Within r2SCAN-D4/SMD//B3LYP-D4, H$_3$O⁺-mediated Ga–Sb bond hydrolysis in GaCl$_2$(H$_2$O)–SbH$_2$ (GaSb cluster model) in aqueous solution (hydrolytic pathway, 1 M etchant, 3 added explicit waters) (remark: this method missed its lab check; the vibrations don't confirm a saddle; includes the metal's uptake of water; the metal may hold too few waters) is found to have a ΔG‡(TS2) with respect to the separated reactants for Ga–Sb bond scission at 25 °C of 48.9 kJ/mol.
aqueous Si-Si bond cleavage of SiF$_2$-Si by HF$_2$⁻ plus NH$_4$⁺, ten-atom silicon cage capped with H, edge site, as on the (100) face (cluster model) (3 more waters included explicitly, 1 mol dm⁻³ etchant with its components already associated, proceeds associatively) was studied in r2SCAN-D4/SMD//B3LYP-D4 (remark: this method missed its lab check; no saddle was found, so a constrained structure stands in for it), where its ΔG$_{TS2}$ (Si-Si breaking, T = 25 °C, relative to the free reactants) equals 50.4 kJ/mol.
the aqueous-phase reaction of F⁻ with SiH(SiH$_3$)$_2$-SiH$_3$ (Si cluster model) that breaks the Si-Si bond (no extra explicit H2O, [etchant] = 1 M, associative mechanism) was studied in ωB97M-V/SMD//B3LYP-D4 (remark: this method missed its lab check; no saddle was found, so a constrained structure stands in for it; with so few waters the separated reactants lie too high, so the etchant seems too reactive), where its ΔG$_{TS2}$ (Si-Si breaking, T = 25 °C, relative to the free reactants) equals 38.3 kJ/mol.
Within ωB97M-V/C-PCM//B3LYP-D4, the cleavage of the Ge–O bond by HF in water for the GeH(SiH$_3$)$_2$-OH cluster model of SiGe (3 additional explicit H₂O, etchant at 1 mol L⁻¹, associative reaction path) (remark: this method missed its lab check; no saddle was found, so a constrained structure stands in for it) is found to have a ΔG‡(TS2) with respect to the separated reactants for Ge–O bond scission at 25 °C of 17.6 kJ/mol.
Within r2SCAN-D4/SMD//B3LYP-D4, the aqueous cleavage of the Si-O bond of Si(CF3)(OH)2-OSiH3 (a cluster model of a low-k film or a silane's monolayer) by HF (3 further explicit waters, etchant at 1 mol/L, associative path) (remark: this method missed its lab check; in ωB97M-V/SMD it lies below a neighboring minimum, so is no barrier from that side) is found to have a free energy of the hydrogen-transfer transition state TS2 with respect to the isolated reactants at 25 °C of 19.8 kJ/mol and a ΔG(TS3, Si–O cleavage) vs. separated reactants at 25 °C of 24.5 kJ/mol.
Within ωB97M-V/SMD//B3LYP-D4, the aqueous cleavage of the Si-Ge bond of Si(OH)3-Ge(SiH3)3 (a cluster model of SiGe) by HF2⁻ (3 further explicit waters, etchant at 1 mol/L, associative path) (remark: this method missed its lab check; in ωB97M-V/SMD it lies below a neighboring minimum, so is no barrier from that side) is found to have a ΔG‡(TS2) with respect to the separated reactants for Si–Ge bond scission at 25 °C of 22.9 kJ/mol.
Within r2SCAN-D4/SMD//B3LYP-D4, the aqueous cleavage of the Sc-O bond of Sc(OH)F(H2O)-OSc(OH)2(H2O) (a cluster model of Sc2O3) by H2O2 (keeping its O-O bond) (3 further explicit waters, etchant at 1 mol/L, a path on which the metal first binds the new group) (remark: this method missed its lab check; in ωB97M-V/SMD it lies below a neighboring minimum, so is no barrier from that side; includes the metal's uptake of water; the metal may hold too few waters; forms with a further bridge, which can be much lower, were left out) is found to have a free energy of the hydrogen-transfer transition state TS2 with respect to the isolated reactants at 25 °C of -93.9 kJ/mol.
Within PBE0-D3(BJ)/SMD//B3LYP-D4, the aqueous cleavage of the In-P bond of In(OH)2(H2O)-PH2 (a cluster model of InP) by water (1 further explicit water, in pure water, hydrolysis) (remark: this method missed its lab check; includes the metal's uptake of water; the metal may hold too few waters) is found to have a ΔG‡(TS2) with respect to the separated reactants for In–P bond scission at 25 °C of 62.0 kJ/mol.